Calculated properties

hydroxylated anatase TiO2(001), with 4.7 terminal OH per nm², O atom (in C2F3O2; bonded to C, and to Ti of the surface) of the adsorbed product of the step OH* + CF3COOH → O2CCF3* + H2O, coverage 0.78 per nm²
functional: PBEsol ΔSCF on r2SCAN+rVV10 geometries
remark: not checked against measurements; the real surface's full reconstruction is left out; the product may have lower forms
O 1s XPS chemical shift referenced to the O atom bonded to C in the free CF3COOH molecule: -1.75 eV

clean TiN(100), full inhibitor layer of 1-octanethiol (bound by OctSH → C8H17S* + ½ H2), 1.78 nm² cell, 5.6 molecules per nm²
functional: r2SCAN+rVV10
remark: the layer may not be full
diameter of the largest gap after removing the most weakly bound molecule: 0.5 Å
fractional coverage based on van der Waals radii: 1
largest opening diameter: 0.0 Å
average elevation of the molecules' outermost atoms above the surface: 12.3 Å

dissociative electron ionisation of isolated W(CO)2 (products: W(CO), CO⁺, 2 e⁻)
functional: r2SCAN-D4//ωB97X-D3(BJ)
remark: not checked against measurements; a ground state's spin is unsure
thermochemical reaction threshold ΔE(0 K): 16.30 eV

an isolated pair of neutral V and Tl atoms, lowest electronic state found, spin-unrestricted
functional: scalar-relativistic MP2
remark: unlike r2SCAN's
number of unpaired electrons (nα − nβ) at r = 1.1 Å: 2
number of unpaired electrons (nα − nβ) at r = 1.4 Å: 6
number of unpaired electrons (nα − nβ) at r = 1.5 Å: 6
number of unpaired electrons (nα − nβ) at r = 1.6 Å: 6
number of unpaired electrons (nα − nβ) at r = 2.2 Å: 4
number of unpaired electrons (nα − nβ) at r = 2.4 Å: 4

hydroxylated m-HfO2(-111) slab with 2.3 singly coordinated and 2.3 bridge-bonded OH groups per nm² of surface, N atom (in C3H9HfNO; bonded to 2 C and Hf) of the adsorbed product of the step (O)2Hf(NEtMe)2* + H2O → (O)2Hf(NEtMe)(OH)* + HNEtMe (earlier: Hf(NEtMe)4 binds at O-H and loses NEtMe as HNEtMe, then the grafted group loses NEtMe as HNEtMe to another O-H), coverage 0.76 per nm²
functional: PBEsol ΔSCF on r2SCAN+rVV10 geometries
remark: not checked against measurements; the product may have lower forms
N 1s core-level shift relative to N bonded to 2 C and one Hf in gas-phase Hf(NEtMe)4: -0.11 eV

the reaction SiH2Cl2* → SiHCl2* + H* on Mo(110)
functional: harmonic transition-state theory on RPBE//rev-vdW-DF2
remark: it probably has a faster way to split; further bonds break past the saddle
base-10 logarithm of the forward reaction rate constant in s⁻¹ at 200 °C: 12.9
base-10 logarithm of the forward reaction rate constant in s⁻¹ at 300 °C: 12.9
base-10 logarithm of the forward reaction rate constant in s⁻¹ at 400 °C: 12.9
log10 of the reverse rate constant in s⁻¹ at 300 °C, per site at unit coverages: 10.4
log10 of the reactive uptake coefficient per gas-surface collision at T = 300 °C: 0.0

gas-phase dissociative electron attachment e⁻ + SiF2(NEt2) → SiF2⁻ + NEt2
functional: PBE0-D3(BJ)//ωB97X-D3(BJ)
remark: not checked against measurements
thermochemical reaction threshold ΔE(0 K): 1.63 eV

CH3C(CH2)OH* → CH3C(CH)OH* + H* on the Si-terminated CoSi2(111) surface
functional: optB88-vdW//rev-vdW-DF2
remark: not checked against measurements
ΔE of reaction with adsorbates at infinite separation: -0.16 eV

an adlayer of atomic N on Si-terminated NbSi2(10-12), 1.53 nm² cell
functional: optB88-vdW//rev-vdW-DF2
remark: not checked against measurements
mean formation energy per adsorbate at 0.7 per nm², against N2(g): -1.30 eV

a-SiO2 with a surface OH coverage of 4.1 per nm², reaction O-H* + AlMe2(OiPr) → O-AlMe(OiPr)* + CH4 (AlMe2(OiPr) = isopropoxodimethylaluminium) at a full inhibitor layer of (dimethylamino)trimethylsilane (bound by SiMe3(NMe2) + H* → SiC3H9* + C2H7N; 2.8 per nm²), 1.45 nm² cell, gas at 10 Pa
functional: transition-state theory on r2SCAN+rVV10
remark: not checked against measurements; one patch of a glass that a learned potential made; the slab has a lower form; with estimated vibrations
base-10 logarithm of the per-site net rate in s⁻¹ at 150 °C, assuming no competing reactions: -6.6
base-10 logarithm of the per-site net rate in s⁻¹ at 250 °C, assuming no competing reactions: -6.1
base-10 logarithm of the per-site net rate in s⁻¹ at 350 °C, assuming no competing reactions: -5.8

transition state of the gas-phase abstraction Ru(cymene)(tmm) + OH → Ru(cyclo[C(CH(CH2)(CH3))CHCHC(CH3)CHCH])(tmm) + H2O, doublet path; cymene: p-cymene, tmm: trimethylenemethane
functional: ωB97X-D3(BJ)
imaginary frequency ν‡ (absolute value): 1043 cm-1
sum of Hirshfeld atomic charges Σq over the fragment from reactant 1: 0.14 e
net spin population on the first reactant fragment: 0.40

the gas-phase dissociative ionization e⁻ + Rh(C5Me5)(C2H4) → Rh(C5Me5)⁺ + C2H4 + 2 e⁻
functional: B2GP-PLYP-D3(BJ)//ωB97X-D3(BJ)
remark: not checked against measurements
thermochemical reaction threshold ΔE(0 K): 7.86 eV

SiH2I adsorbed on the Si/Ti termination of Ti5Si3(0001)
functional: rev-vdW-DF2
remark: the program warned about an electronic state
adsorbate net charge from Bader charge analysis: -0.77 e
change in work function due to adsorption of one adsorbate per 1.44 nm²: -0.04 eV
top harmonic vibrational frequency of the adsorbed species: 1829 cm-1

gaseous SbFCl, name: chlorofluoroantimony
functional: PBE0-D3(BJ)//ωB97X-D3(BJ)
remark: not checked against measurements
VIE: 8.58 eV
IE_ad: 8.49 eV
vertical electron affinity: 1.38 eV

4H-SiC(0001), with one OH on each top Si atom, ordered monolayer of the silanetriol C8H20O3Si (O-H* + R-Si(OH)3 → O-Si(OH)2R* + H2O, R = octyl), 3.49 molecules per nm², 2 per cell
functional: rev-vdW-DF2
remark: not checked against measurements; on the hexagonally stacked one of this polytype's two terraces; the silanes aren't cross-linked
ΔE_rxn per molecule (vs uncoated surface + gas, negative if favourable): -0.97 eV
energy change per unit area on reaction of the gas with the uncoated surface (negative if energy is released): -3.4 eV/nm²

NH2/NH-terminated β-Si3N4(0001) (6.0 NH2 nm⁻², 6.0 NH nm⁻²), band of the antisymmetric N-H stretch of weakly hydrogen-bonded NH2 bonded to Si (the higher in wavenumber of 2 such; one mode per cell) at the reacting site after the step Mo(CO)6 → Mo(CO)5* + CO, 1.5 nm² cell
functional: PBEsol
remark: not checked against measurements; the product may have lower forms
integrated IR absorption intensity per cell, polarised along the surface normal: 24 km/mol

an O vacancy near the interface of amorphous HfO2 on amorphous In2O3, 4.2 Å into the amorphous In2O3 from interface 2, at a site bonded to 4 In
functional: HSE06
remark: one site in one model; shallow levels aren't counted; the defect moves or rebonds away from this site; a lower structure may be missing
stable charge q between the valence and conduction band edges of a-In2O3: 2 e

reaction Rh(hfac)* + O* → Rh(CF3C(O)CC(CF3)O)* + OH* on Rh(211), hfac: hexafluoroacetylacetonate
functional: r2SCAN+rVV10//rev-vdW-DF2
remark: this method puts whole depositions too far uphill; the slab's lower magnetic state isn't used
ΔE of reaction with adsorbates at infinite separation: -0.05 eV

initially bare Pd(110), after adsorbing 1.2 Cl per nm², removal of one surface atom as Pd(g), 0.86 nm² cell
functional: r2SCAN+rVV10
remark: not checked against measurements; an upper bound; its electronic state is in doubt; r2SCAN+rVV10's magnetism here may be an artefact
ΔE_removal at the most favorable site found, with any ligands drawn from the surface: 4.72 eV

wurtzite Al0.67Sc0.33N with Mg on 4.17% of the cation sites and O on 4.17% of the anion sites, stress-free, one quasi-random Al30Sc16Mg2N46O2 cell, uniform polarization reversal through the layered hexagonal structure
functional: PBEsol
remark: the same calculation in r2SCAN+rVV10 missed its lab check; real films switch at far lower fields
theoretical intrinsic coercivity from the steepest slope of the polarization-reversal path, forward: 7.0 MV/cm
intrinsic switching field from the maximum slope of the energy path, backward: 7.1 MV/cm

the reaction Ta(NH3)Cl5* → Ta(NH2)Cl5* + H* on N-terminated ε-TaN(10-11)
functional: rev-vdW-DF2
remark: this method puts whole depositions too far uphill
ΔE of reaction with adsorbates at infinite separation: 0.39 eV

amorphous In-Ga oxide (In:Ga = 1:5), O vacancy holding one H (charge 0; with one electron trapped on metals)
functional: r2SCAN
remark: not checked against measurements; a learned potential made the glass; such forms are almost never the stable ones; some sites may ionize in a larger cell; some sites aren't minima in HSE06
σ of the entire EPR pattern (In, Ga and H hfs), avg. of 13 sites: 284.0 mT
narrowest overall EPR linewidth (standard deviation) from In, Ga and H hyperfine interactions across 13 sites: 114.3 mT
σ of the entire EPR pattern (In, Ga and H hfs), max of 13 sites: 663.5 mT
standard deviation (1σ) across 13 sites of the overall rms ESR linewidth from In, Ga and H hyperfine coupling: 183.3 mT

outward diffusion of N at the stepped Ir(211) surface, 1.4 N atoms/nm², from its most stable site up to 2.15 Å deep to that on the surface
functional: r2SCAN+rVV10 + harmonic transition-state theory on rescaled rev-vdW-DF2 geometries and vibrations
log₁₀(k/s⁻¹) at 200 °C: 11.4
log₁₀(k/s⁻¹) at 300 °C: 11.7
log₁₀(k/s⁻¹) at 400 °C: 11.9

bare Ru(0001), reaction Hthd → C11H19O2* + H* (by C-H scission; Hthd = 2,2,6,6-tetramethyl-3,5-heptanedione (enol)), 1.57 nm² cell
functional: RPBE//r2SCAN+rVV10
remark: not checked against measurements
energy of the adsorbed products relative to the separated reactants, with surface annealing: 1.13 eV

lone cobalt adatom on suspended monolayer 1H-MoSe2 with one oxygen dopant replacing an Se atom of the upper face
functional: rev-vdW-DF2 on r2SCAN+rVV10 geometries
remark: not checked against measurements; assumes that the spin changes freely
through-sheet diffusion barrier from above, starting at the landing site: 1.15 eV
through-layer migration barrier for an atom landing on the lower face, relative to its landing site: 1.41 eV

As dangling bond (backed by one As, one Ga and one In) with added H near the interface of Al2O3 on As-terminated In0.5Ga0.5As(001), 1.3 Å into the In0.5Ga0.5As from interface 2, the lower As-terminated (001) face of In0.5Ga0.5As against Al2O3
functional: HSE06
remark: one site in one model; a lower structure may be missing; not checked against measurements
energy released on binding a free H atom, with the defect in charge state 0 both before and after: 2.97 eV
H BE w.r.t. isolated atom (Fermi level at In0.5Ga0.5As VB maximum, positive = bound): 2.80 eV
Eb vs. free H atom (EF = Ev + Eg/2 in In0.5Ga0.5As, > 0 if bound): 2.54 eV
hydrogen binding energy referenced to the isolated atom in the n-type limit (Fermi energy at the CBM of In0.5Ga0.5As, positive if favorable): 2.28 eV

SiF3N(CH3)2 adsorbed on the Si-terminated (112) surface of tetragonal MoSi2
functional: rev-vdW-DF2
remark: this method missed its lab check
surface binding energy of the adsorbate, Eb (negative if bound): -0.83 eV
formation energy relative to CH4(g), NH3(g), SiH4(g), HF(g) and H2(g): -3.40 eV

neutral Cu atom interacting with a neutral I atom in vacuum, lowest electronic state found, spin-unrestricted
functional: scalar-relativistic r2SCAN
number of unpaired electrons (nα − nβ) at r = 1.5 Å: 0.00
number of unpaired electrons (nα − nβ) at r = 1.6 Å: 0.00
number of unpaired electrons (nα − nβ) at r = 1.8 Å: 0.00
number of unpaired electrons (nα − nβ) at r = 2 Å: 0.00
number of unpaired electrons (nα − nβ) at r = 2.2 Å: 0.00

the gas-phase dissociative ionization e⁻ + SiCpCl → SiCp⁺ + Cl + 2 e⁻
functional: CCSD(T)//ωB97X-D3(BJ)
remark: not checked against measurements
thermochemical reaction threshold ΔE(0 K): 9.43 eV

a parallel bilayer of GaS on H-MoTe2 sliding from AbA BccB to AbA CaaC stacking, sites lettered from the bottom, anions in capitals, strained to a common lattice
functional: optB86b-vdW
remark: not checked against measurements
lattice parameter: 3.555 Å
change in electrostatic potential difference across the slab (vacuum above minus vacuum below): 62.1 mV
switchable out-of-plane polarization P_2D (half the absolute change in dipole per area): 0.275 pC/m

aqueous cleavage of the Si-O bond of SiF2-O in the ring SiF2O(SiH2O)4 (a cluster model of SiO2) by acid hydrolysis with H3O⁺, 3 further explicit waters, etchant at 1 mol/L, associative path
functional: r2SCAN-D4/SMD//B3LYP-D4
remark: this method missed its lab check; probably too high, as the hydronium must stay beside the bond
ΔG of the reactant complex vs. separated reactants (25 °C): 36.1 kJ mol⁻¹
Gibbs free energy of the first transition state (Si-O bond formation) relative to the separated reactants at 25 °C: 66.7 kJ mol⁻¹
ΔG(INT1, adduct) at 25 °C relative to separated reactants: 55.5 kJ mol⁻¹
G(TS2) − G(separated reactants) for H transfer at 25 °C: 68.0 kJ mol⁻¹
ΔG of the second intermediate vs. separated reactants (adduct, 25 °C): 69.1 kJ mol⁻¹
G(TS3, H transfer) − G(isolated reactants) at 25 °C: 71.6 kJ mol⁻¹

copper (Fm-3m, no. 225), freestanding 0.18 nm thick membrane with (100) surface orientation, made, 1 atomic layer, 300 K, current along [001]
functional: PBEsol on rescaled r2SCAN geometries
remark: not checked against measurements
ballistic conductance normalised to width: 3.19 G₀/nm
conductance per unit cross-section in the ballistic limit: 1.39 ×10¹⁵ S/m²
ballistic conductance per unit area relative to bulk: 1.24
σ/σ_bulk in the constant relaxation time approximation with τ = τ_bulk: 1.32